{"formula": "(101)-oriented tin(IV) fluoride surface", "sg": "I4₁/amd", "case": "F termination above F and 2 F, from the bulk band edges", "xc": "hybrid DFT (HSE06)", "ionization potential [eV]": 12.15}
{"formula": "NaSn2(PO4)3", "sg": "R-3c", "case": "Tb on Na's site, in the growth that favours it most", "xc": "r2SCAN with HSE06 band edges", "remark": "further charges may be stable", "formation energy ΔEf with the Fermi level at the center of the bandgap [eV]": 1.47}
{"formula": "α-quartz germanium dioxide", "sg": "P3₁21", "case": "gallium diffusing interstitially, charge state +3", "xc": "DFT (r2SCAN)", "migration barrier along [0 0 1] [eV]": 0.34, "upper bound for the barrier height of long-range 3-D migration [eV]": 1.28}
{"formula": "SrY₀.₇₅Gd₁.₂₅O₄", "sg": "Pnma", "case": "substitutionally disordered alloy", "xc": "DFT (r2SCAN)", "enthalpy of formation [eV/atom]": -3.55}
{"formula": "Se₄TeZn₅", "sg": "R3m", "xc": "DFT (r2SCAN)", "energy above the ground-state hull [meV atom⁻¹]": 20, "cohesive energy [eV/atom]": 2.75, "ρ_calc [g/cc]": 5.36, "formation energy E_f calculated with spin–orbit coupling (SOC) [eV/atom]": -0.771}
{"formula": "MgTi3Zn4", "sg": "Pmmm", "case": "(011) surface, ending in half a plane of MgZn over TiZn", "xc": "DFT (r2SCAN)", "averaged surface energy E_surf [J/m²]": 1.73, "half the trace of the mean surface stress tensor (tensile positive) [N/m]": 2.1}
{"formula": "NiO2", "sg": "R-3m", "xc": "r2SCAN+U+rVV10", "energy per unit area required to peel a layer from the bulk [meV/Å²]": 14.6, "E_exf per atom [meV atom⁻¹]": 32, "E_exf (lower-energy stacking) [meV/Å²]": 22.3, "monolayer IP [eV]": 9.14}
{"formula": "(101)-oriented chalcopyrite-type BeP₂Si surface", "case": "half a plane of P termination above Be, from the bulk band edges", "xc": "hybrid DFT (HSE06)", "electron affinity χ [eV]": 3.67}